DFT results

Calculations on a S-for-Se substitution (S_Se) in MgAl2Se4 in P-42m (1 in 16) with AM05 (remark: doubtful: it includes the strain energy of another functional's geometry) yield a substitution energy of -0.26 eV.
Calculations on an Y-for-Au substitution (Y_Au) in fluorite-type AuIn2 (1 in 8) with HSEsol (remark: doubtful) yield a density of states within about 0.4 eV of the Fermi level of 0.294 states/eV per atom.
Calculations on Ba2CuNi3P8 in P-4m2 with DFT-r2SCAN yield a density of 5.080 g/cm³, a mean distance to the nearest neighbour of 2.364 Å, a lattice constant a of 6.547 Å, a lattice constant c of 5.812 Å, a mean distance from Ni to its 4 nearest neighbours of 2.212 Å and a mean distance from Cu to its 4 nearest neighbours of 2.294 Å.
Calculations on Fe4CoPd2Ni in I4/mmm with DFT-HSE06 yield a net moment of 1.97 μB/atom.